Computed values

Calculations on iridium cluster containing 4 atoms on alpha-cristobalite SiO₂(101), single silanol density 4.9 per nm² (unreacted with the surface) with r2SCAN+rVV10 (remark: this method missed its lab check; may include a change of the surface itself; rests on an intact structure that is metastable against reacting with the surface; the flat form isn't level) yield an energy of the heaped or upright form less the flat-lying form of -0.23 eV.

Calculations on a 5-atom Zn cluster on bare TiN(111), ending in Ti (unreacted with the surface) with r2SCAN+rVV10 (remark: this method missed its lab check; a larger cell may hold a lower, longer shape; the slab's magnetism may be an artefact) yield an energy of the heaped or upright form less the flat-lying form of 1.12 eV.